Calculated properties

When the reaction O-H* + HfCp2Me2 → O-Hf(C5H5)2Me* + CH4 (HfCp2Me2 = bis(cyclopentadienyl)dimethylhafnium) at a full inhibitor layer of acetic acid (bound by AcOH + OH* → C2H3O2* + H2O; 3.4 per nm²) on amorphous SiO2 with 4.1 OH per nm² (1.45 nm² cell) is calculated with r2SCAN+rVV10 (remark: not checked against measurements; one patch of a glass that a learned potential made; the slab has a lower form), the transition-state energy relative to the separated reactants is 0.84 eV, the activation barrier relative to the adsorbed state is 1.64 eV and the change in transition-state energy on inhibition, inhibited minus uninhibited, most favourable site on each surface is 1.57 eV.
We ran r2SCAN on r2SCAN+rVV10 geometries on the reaction Ti-O + H2O → Ti-OH + H-O of one molecule with one Ti-O bond in vitreous TiSi2O6 (mean value for 3 representative bonds) (remark: barely checked against measurements; a learned potential made the glass; probably about 0.2 eV too low, to judge by coupled cluster on molecules; the search is unsure in glasses with a metal; at some sites the attacked bond doesn't fully break; at some sites a higher saddle may lie on the way) and found that its energy of the activated complex relative to the free gas and the bare glass is 0.57 eV.